When the band of the bend of OH bonded to two Hf (the 2nd highest in wavenumber of 6 such; one mode per cell) at the reacting site before the step O-H* + O-HfCl3* → (O)2HfCl2* + HCl (earlier: HfCl4 binds at O-H and loses Cl as HCl) on a-HfO2 (6.7 OH/nm²) (in-plane cell area of 1.2 nm²) is calculated with DFT (PBEsol) (remark: such values missed their lab check in r2SCAN+rVV10; one small patch, and a learned potential made the glass), the wave number (harmonic) is 958 1/cm.

We ran DFT (PBEsol) on a 5-atom Sn cluster on Ir(111) (unreacted with the surface) (remark: the same calculation in r2SCAN+rVV10 missed its lab check) and found that its E(heaped or upright) − E(flat-lying) is 1.79 eV.

We ran HSE06 hybrid DFT on C on Si's site next to a vacancy of Si in α-quartz SiO2 (P3221) (charge -3, spin 1/2, about C1 symmetry, nucleus: C with 3 O at 1.20 to 1.35 Å, part of the defect, 8.78 Å from the atom with the most spin) (remark: HSE06, which gave the structure, may spread the hole too far) and found that its ¹³C hyperfine tensor eigenvalue with the smallest absolute value is -0.04 MHz, its principal ¹³C hyperfine coupling constant of intermediate magnitude is -0.09 MHz, its principal ¹³C hyperfine coupling constant of largest magnitude is 0.13 MHz and its core-polarization contribution to the ¹³C isotropic hyperfine coupling constant is 0.00 MHz.

When InAs (F-43m) (under [210] uniaxial tensile stress) is calculated with RPBE, the true stress at 30% tensile strain is 8.24 GPa.

When As substituting for Si at the coincidence interface of Si-terminated NiSi2(111) with Si-terminated 3C-SiC(111) (one solute atom per 1.13 nm², matched at 9:13 surface cells, rotated by 13.9°, SiC strained by 2.9% and 2.9%) is calculated with r2SCAN meta-GGA (remark: not checked against measurements; an idealized interface, with no sites tried inside the SiC; the conductor would break within itself first), the surface segregation energy of a substitutional solute from bulk NiSi2 onto the NiSi2 fracture surface (< 0 when bound) is -1.27 eV.

When a C atom (in C7H12HfNO; bonded to H, 2 C and Hf; one of 5 alike) of the adsorbed product of the step O-Hf(C5H5)(NMe2)2* + H2O → O-Hf(C5H5)(NMe2)(OH)* + HNMe2 (earlier: HfCp(NMe2)3 binds at O-H and loses NMe2 as HNMe2) on hydroxylated monoclinic ZrO2(001), with 7.5 bridging OH per nm² (coverage 0.93 per nm²) is calculated with PBEsol ΔSCF on r2SCAN+rVV10 geometries (remark: not checked against measurements; the product may have lower forms), the C 1s core-level shift (CLS) referenced to the C atom with H, 2 C and Hf neighbors in an isolated HfCp(NMe2)3 molecule is -0.29 eV.

When AlAs (F-43m) with Si on 6.25% of the As sites (1.4×10²¹ cm⁻³) (periodic array of neutral dopants, at the undoped r2SCAN lattice, no spin-orbit coupling) is calculated with HSE06 on r2SCAN geometries (remark: this method missed its lab check), the theoretical E_g(charged) − E_g(neutral) for the undoped host with as many holes in jellium is 0.020 eV, the optical effective mass of the undoped host with the same number of holes in a jellium background is 0.554 m0 and the bare plasma energy of the undoped host with the same number of holes in jellium is 1.84 eV.

When a Cl atom (in Cl2OW; bonded to W, and to Al of the surface) of reacted WOCl4 (split into Cl2OW (on Al and O) and 2 × Cl (on Al)) on bare α-Al2O3(0001) (coverage 0.73 per nm²) is calculated with PBEsol ΔSCF on r2SCAN+rVV10 geometries (remark: not checked against measurements; other products may be lower), the Cl 2p3/2 BE shift (reference: Cl attached to W in WOCl4 vapor) is -1.02 eV.

We ran HSE06 on r2SCAN geometries on bulk SiGe (F-43m) in which 3.12% of the germanium sites are occupied by selenium (impurity density 7.3×10²⁰ cm⁻³) (ordered alloy supercell, periodic charge-neutral doping, pristine r2SCAN lattice constants, SOC not included) (remark: not checked against measurements; its carriers are neither clearly free nor bound) and found that its undoped-host L-valley offset E_L − E_c is 0.427 eV.

When an O vacancy with added H near the Al2O3/GaN(0001) interface (1.1 Å deep in a-Al2O3 on Ga-face GaN (0001), interface 1) is calculated with r2SCAN meta-GGA (remark: one site in one model; includes a wider rearrangement of the stack; a lower structure may be missing; the passivant doesn't stay bonded at the defect; not checked against measurements), the H binding energy (positive if bound) relative to interstitial H 5.1 Å into amorphous Al2O3, Fermi level at the VBM of GaN is -1.36 eV.

We ran r2SCAN meta-GGA on a defect pair of gallium replacing magnesium and scandium replacing magnesium (Ga_Mg–Sc_Mg) in rock salt MgO (most stable geometry for each charge state) (remark: the pair may not be bound; not checked against measurements) and found that its relaxation volume in charge state +2 with the Fermi level at the valence band maximum is 5.8 Å³, its V_rel (q = +2, E_F = CBM) is 25.4 Å³, its biaxial strain coefficient of the defect formation energy ((001) plane, tensile positive), lowest value over all orientations, charge state +2, Fermi energy at the valence-band edge is -89 meV/%, its maximum dE_f/dε over defect orientations for biaxial tensile strain in the (001) plane, q = +2, E_F at the VBM is -82 meV/%, its strain derivative of the defect formation energy for uniaxial stress along [110] (tensile strain positive), charge state +2, E_F at the VBM, minimum over defect orientations is -44 meV/% and its upper limit over orientations of the formation energy vs. tensile strain slope, uniaxial stress along [110], charge +2, Fermi energy at the valence band edge is -39 meV/%.

When diffusion of C within the plane of the Σ3 (112)/[1-10] symmetric tilt GB of FCC Rh is calculated with RPBE (remark: the same calculation in r2SCAN missed its lab check), the energy barrier for interstitial carbon migration parallel to [1-10] is 0.43 eV and the energy barrier for interstitial carbon migration parallel to [11-1] is 1.65 eV.